Simulation summary

compound & system & method & density of states within about 0.4 eV of the Fermi level [states/eV per atom] \\
\hline
tantalum disulphide (TaS2) & neutral S-on-Ta antisite defect in a sheet, supercell of 36 atoms & PBE & 0.487 \\